Calculations on tetragonal HgS (mercury sulfide) [#136] with GGA-PBEsol yield a calculated electronic band gap of 0.00 eV. Measurements on HgS (hexagonal, P3121) find a band gap of 2.0 eV (300 K).